Computed values

1. orthorhombic Ba₄MnRuO₈ (Cmmm, #65): r2SCAN+U (remark: has imaginary modes) phonon ω_min (imaginary modes negative) -117 1/cm, phonon cutoff frequency 685 1/cm